- Bi3ScO6 [P21/c]: SevenNet-l3i5 (machine-learned potential) B_0 116 GPa
- Hf3PTe3 [P21/m]: rev-vdW-DF2 (remark: doubtful: it includes the strain energy of another functional's geometry) formation energy from the elements -0.95 eV atom⁻¹